Compound, Space group, Case, Method, Average distance between the defect C atom and 4 neighboring C atoms [Å]
4H-SiC, P63mc, "C on Si's site, 4H polytype, charge 0, C3v symmetry", HSE06 at r2SCAN's lattice, 1.669